DFT results

formula & symmetry & theory & frequency of the lowest Γ-point optical mode (negative values denote imaginary frequencies) [cm^-1] \\
\hline
Fe2MnTi3 & P4/mmm, #123 & DFT-PBEsol & 115.3 \\